B3LYP predicts that the cadmium zinc telluride Cd$_2$ZnTe$_3$ (P3m1) has a calculated band-gap energy of 1.73 eV.
HSE06 gives monoclinic barium bismuth oxide (C2/m) ((001) biaxial strain, ε$_∥$ = +2%, ε$_⊥$ = 0) a calculated band-gap energy of 0.65 eV.
HSE06 gives BaCu2Al3 (P6/mmm) a calculated band-gap energy of 0.00 eV.
HSE06 gives CdSiN2 (I-42d) a calculated band-gap energy of 3.05 eV.
optB88-vdW+U predicts that BeZn4Se3Te2 (Imm2) (-0.5% uniaxial strain along [010]) has a calculated band-gap energy of 1.43 eV.
B1WC gives the indium gallium selenide InGaSe$_3$ (Cc) a calculated band-gap energy of 1.73 eV.
DD-r2SCANH+SOC gives the rubidium lithium zirconium fluoride RbLiZrF$_6$ (P312) a calculated band-gap energy of 13.48 eV.
r2SCAN+SOC gives intermetallic WCu$_2$Ag (P4/mmm) (using the WPd$_2$Ag cell parameters) a calculated band-gap energy of 0.00 eV.
r²SCAN gives PPd$_2$SiSr (I4mm) a calculated band-gap energy of 0.00 eV.
rSCAN predicts that Co2NiSi6 (P-3m1) has a calculated band-gap energy of 0.00 eV.
DD-RSH-CAM predicts that CuOScSe (P4/nmm) has a calculated band-gap energy of 2.57 eV.
GW (G0W0@PBE) gives hcp gold (initial structure: hcp) a calculated band-gap energy of 0.00 eV. In experiments on Au (Fm-3m), the band gap is 0 eV (a metal, no gap).
HISS predicts that ZrVW4 (F-43m) (on the lattice of ZrNbW4) has a calculated band-gap energy of 0.00 eV.
BEEF-vdW predicts that InSb$_2$ScSe$_2$Te$_4$ (Pm) has a calculated band-gap energy of 0.00 eV.
r2SCAN+rVV10+SOC predicts that the cesium lithium hafnium selenide Cs$_2$Li$_2$HfSe$_4$ (C222) has a calculated band-gap energy of 2.98 eV.
HSE06 predicts that tungsten dinitride (P$\bar{6}$m2) ((10$\bar{1}$0) biaxial strain, ε$_∥$ = +2.4%, ε$_⊥$ = 0) has a calculated band-gap energy of 1.40 eV.
HSE06 predicts that ordered Ge$_{0.25}$Si$_{0.75}$C (P$\bar{4}$m2) (-1.5% uniaxial deformation along [001]) has a calculated band-gap energy of 2.29 eV.
TASK gives the cesium iridium oxide Cs$_4$IrO$_4$ (C2/m) a calculated band-gap energy of 0.98 eV.
HISS predicts that Ca$_2$Cu$_2$GeSi (P$\bar{6}$m2) (remark: doubtful: it relaxed to a cell whose proportions differ from the given one's by over 8%) has a calculated band-gap energy of 0.00 eV.
r2SCAN+rVV10 predicts that Fe$_2$PSiSr (I4mm) has a calculated band-gap energy of 0.00 eV.
evGW@r2SCAN gives Be$_2$P$_4$SiSn (I$\bar{4}$) a calculated band-gap energy of 1.89 eV.
LDA gives ClCsO$_2$ (C2/c) a calculated band-gap energy of 2.79 eV.
PBEsol gives the bismuth scandium sulfide BiScS$_3$ (P2$_1$/m) a calculated band-gap energy of 1.50 eV.
PBE0 predicts that LiCaCoH6 (F-43m) has a calculated band-gap energy of 5.23 eV.